Calculated properties

- Ti5CuBi3 [P63/mcm]: r²SCAN, for the best-conducting or the mean polarisation (remark: above a zero of ε1 at 1.53 eV that is too damped to count) energy of the lowest plasmon for the best-conducting or the mean polarisation 16.54 eV
- ScFe₁₀Si₂ [Immm]: r2SCAN density 6.74 g/cm³, energy above competing phases 32 meV/atom, cohesive energy 4.81 eV/atom, states at Fermi level 0.54 per eV per atom
- Ca₂VCl₆ [C2/m], temperature: 300: Boltzmann equation in PET-OMat, on a structure that the potential relaxed and DFT didn't mean width of the phonons, as a share of their frequency, at 300 K by the Boltzmann equation in a learned potential 2.70 %, share of the lattice thermal conductivity that is tunnelling between modes at 300 K by the Boltzmann equation in a learned potential 4.00 %, share of the heat-carrying phonons' scattering that is by four-phonon collisions at 300 K by the Boltzmann equation in a learned potential 14.0 %, free path beyond which half of the heat is carried at 300 K by the Boltzmann equation in a learned potential 18.7 nm
- BaSr₂AlO₄F [I4/mcm]: r²SCAN's bands fitted to HSE06's (with spin-orbit coupling) band gap of the bands used, in HSE06 with spin-orbit coupling 6.12 eV
- indium orthoniobate [P2/c], temperature: 300: HSE06 lattice thermal conductivity along c at 300 K by the Boltzmann equation in HSE06 11.63 W/(m K)
- eta-Ti₃NiAl₂N: r2SCAN magnetic moment 0.0 μB/atom
- Cd3ZnSe4 [P-43m]: HSEsol magnetic moment 0.0 μB/atom
- Y₃InS₆ [Pnnm]: r2SCAN magnetic moment 0.0 μB/atom
- Li₂ZnMnF₆ [R-3]: r2SCAN density 3.71 g/cm³, energy above competing phases 23 meV/atom, cohesive energy 4.20 eV/atom
- Cu₂HgGeSe₂S₂ [C2]: r2SCAN magnetic moment 0.0 μB/atom
- ilmenite nickel titanium oxide: r²SCAN with the gap of HSE06, with independent particles film's extinction coefficient k at 193 nm 1.00, film's refractive index n at 193 nm 2.36, thickness for an optical density of 3 at 193 nm 104 nm
- stannite copper magnesium tin selenide: r²SCAN with the gap of HSE06, with independent particles film's extinction coefficient k at 248 nm 1.66, film's refractive index n at 248 nm 2.57
- MgVO3 [Cmcm], temperature: 300: Boltzmann equation in the hybrid HSE06 (remark: without scattering by spins) mean lattice thermal conductivity at 300 K by the Boltzmann equation in HSE06 14.76 W/(m K), lattice thermal conductivity in its worst direction at 300 K by the Boltzmann equation in HSE06 12.70 W/(m K), ratio of the best direction's lattice thermal conductivity to the worst's at 300 K by the Boltzmann equation in HSE06 1.25
- Pr₂CuFeO₆ [P2₁/c]: r²SCAN+U, with PBEsol+U's ε∞ highest vibration at Γ, with the longitudinal shift 604 cm⁻¹, static birefringence 0.251
- BiScS₃ [R3c]: rev-vdW-DF2 formation energy -1.2 eV/atom
- Zr₄AsTe₅ [R-3m]: r2SCAN formation energy -1.0 eV/atom